DFT results

AlSnSe₃ [P3̄1m, No. 162]; PBEsol+D3(BJ) (remark: doubtful: the gap is so narrow that the bands may be inverted); directional harmonic mean hole mass ⟨1/m_h*⟩⁻¹ 0.485 m_e
LuAlTa2O8 [P2/m]; DFT (PBEsol); directional harmonic mean hole mass ⟨1/m_h*⟩⁻¹ 2.304 m_e; Hill shear modulus 101.1 GPa; E_VRH 261.3 GPa; VRH Poisson's ratio 0.292; speed of sound (longitudinal, polycrystalline) 6.425 km s⁻¹
AgAlCOCl₄ [P1̄, No. 2]; r2SCAN+D3(BJ) (remark: doubtful); directional harmonic mean hole mass ⟨1/m_h*⟩⁻¹ 5.851 m_e
K3RbAu2P2 [Pm]; r2SCAN meta-GGA (remark: doubtful); directional harmonic mean hole mass ⟨1/m_h*⟩⁻¹ 1.663 m_e
Hf₂TiSnC₄ [P3m1, No. 156]; DFT (PBEsol) (remark: doubtful: two programs disagree under PBEsol); directional harmonic mean hole mass ⟨1/m_h*⟩⁻¹ 1.574 m_e
BaBi₂B₂O₇ [R32, No. 155]; DFT (PBEsol); directional harmonic mean hole mass ⟨1/m_h*⟩⁻¹ 1.282 m_e
InAl₂NP₂ [I4̄m2, No. 119]; r2SCAN meta-GGA; directional harmonic mean hole mass ⟨1/m_h*⟩⁻¹ 0.272 m_e
ZrPd₂O₆ [P3̄1m, No. 162]; mBJ (remark: doubtful); directional harmonic mean hole mass ⟨1/m_h*⟩⁻¹ 1.503 m_e
Cd₄Zn₂SeS₃Te₂ [C2, No. 5]; r2SCAN+D4; directional harmonic mean hole mass ⟨1/m_h*⟩⁻¹ 0.282 m_e; excess enthalpy over a mechanical mixture of Imm2 Cd₂ZnS₂Te and Imm2 Cd₂ZnSe₂Te 1.590 meV/atom
Pb₃ZnSSe₃ [Amm2, No. 38]; MS1; directional harmonic mean hole mass ⟨1/m_h*⟩⁻¹ 0.456 m_e
MgVI4 [R-3m]; r2SCAN+D3(BJ); directional harmonic mean hole mass ⟨1/m_h*⟩⁻¹ 3.829 m_e; maximum local spin moment 2.823 μ_B
In₂GaP₃ [Cmc2₁, No. 36]; DFT-LDA; directional harmonic mean hole mass ⟨1/m_h*⟩⁻¹ 0.138 m_e
CsRb₃AuI₂Cl [Pm, No. 6]; r2SCAN meta-GGA (remark: doubtful); directional harmonic mean hole mass ⟨1/m_h*⟩⁻¹ 2.116 m_e
Hf3SnS8 [P2]; MS-B86bl; directional harmonic mean hole mass ⟨1/m_h*⟩⁻¹ 0.415 m_e; excess enthalpy over a mechanical mixture of Pbcn SnS₂ and Pbcn HfS₂ 6.166 meV/atom
Na₂HgSnSe₃S [P1, No. 1]; DFT (PBEsol); directional harmonic mean hole mass ⟨1/m_h*⟩⁻¹ 0.479 m_e; Hill shear modulus 6.24 GPa; E_VRH 17.28 GPa; highest Γ-point phonon frequency of the simulation cell 324.9 cm⁻¹; excess enthalpy over a mechanical mixture of I4̄ Na₂HgSnSe₄ and I4̄ Na₂HgSnS₄ 0.368 meV/atom; VRH Poisson's ratio 0.384
KRb₂Cu₃As₂ [R3̄m, No. 166]; r2SCAN+D3(BJ)-ATM; directional harmonic mean hole mass ⟨1/m_h*⟩⁻¹ 1.104 m_e
Ca₄N₂Se [Cmcm, No. 63]; r2SCAN meta-GGA; directional harmonic mean hole mass ⟨1/m_h*⟩⁻¹ 1.200 m_e
Pb₂CaS₃ [P3̄m1, No. 164]; DFT (PBEsol); directional harmonic mean hole mass ⟨1/m_h*⟩⁻¹ 0.239 m_e; Hill shear modulus 33.81 GPa; E_VRH 85.53 GPa; elastic constant C11 101.0 GPa; elastic constant C12 32.49 GPa
Mg₄SnZnO₆ [P3̄m1, No. 164]; vdW-DF3-opt2; directional harmonic mean hole mass ⟨1/m_h*⟩⁻¹ 1.752 m_e
PbCdTe₂ [P3m1, No. 156]; r2SCAN+rVV10; directional harmonic mean hole mass ⟨1/m_h*⟩⁻¹ 0.612 m_e
NaAgTe [F4̄3m, No. 216]; r2SCAN meta-GGA; directional harmonic mean hole mass ⟨1/m_h*⟩⁻¹ 0.263 m_e
Cs₂NaRhCl₆ [P3̄m1, No. 164]; DFT (PBEsol); directional harmonic mean hole mass ⟨1/m_h*⟩⁻¹ 3.745 m_e; Hill shear modulus 6.30 GPa; E_VRH 15.26 GPa; elastic constant C11 23.23 GPa; elastic constant C12 6.76 GPa
BaAu₂TiTe₄ [I222, No. 23]; r2SCAN meta-GGA; directional harmonic mean hole mass ⟨1/m_h*⟩⁻¹ 0.460 m_e
Rb₂CaMgF₆ [Fm3̄m, No. 225]; rev-vdW-DF2 (remark: doubtful); directional harmonic mean hole mass ⟨1/m_h*⟩⁻¹ 3.313 m_e
ordered Sc₀.₈In₀.₂N [Immm, No. 71]; r2SCAN meta-GGA; directional harmonic mean hole mass ⟨1/m_h*⟩⁻¹ 0.487 m_e
CsTlSe [C2/m, No. 12]; r2SCAN meta-GGA (remark: doubtful); directional harmonic mean hole mass ⟨1/m_h*⟩⁻¹ 2.244 m_e
ZnAl₂TiO₆ [R3, No. 146]; r2SCAN meta-GGA; directional harmonic mean hole mass ⟨1/m_h*⟩⁻¹ 1.568 m_e; highest Γ-point phonon frequency of the simulation cell 722.0 cm⁻¹
yttrium(III) selenide (Y₂Se₃) [R3̄c, No. 167]; DFT-LDA; directional harmonic mean hole mass ⟨1/m_h*⟩⁻¹ 0.434 m_e
MgAs₂ [I4₁22, No. 98]; PBEsol+D3(BJ); directional harmonic mean hole mass ⟨1/m_h*⟩⁻¹ 0.242 m_e
Cs5CuAs2 [R-3m]; DFT (PBEsol); directional harmonic mean hole mass ⟨1/m_h*⟩⁻¹ 0.710 m_e; Hill shear modulus 6.39 GPa; E_VRH 17.01 GPa; elastic constant C11 30.67 GPa; elastic constant C12 13.96 GPa; elastic constant C13 4.99 GPa
Ba₂Cu₂Cd₂S₅ [C2/m, No. 12]; r2SCAN+rVV10; directional harmonic mean hole mass ⟨1/m_h*⟩⁻¹ 0.737 m_e
SnCdHgZnS4 [Pm]; WC (remark: doubtful); directional harmonic mean hole mass ⟨1/m_h*⟩⁻¹ 1.403 m_e